L12 ZrIr3 was studied in r²SCAN, from the Fermi surface, where its mean plasma frequency equals 6.13 eV.
ScOs5Al7 (I4mm) was studied in r²SCAN, from the Fermi surface, where its mean plasma frequency equals 3.12 eV.
Within r²SCAN, from the Fermi surface, Zr2FeAl3 (R-3m) is found to have a mean plasma frequency of 3.55 eV.
Hf4AsN4Te (P-6m2) was studied in r²SCAN, from the Fermi surface, where its mean plasma frequency equals 2.72 eV.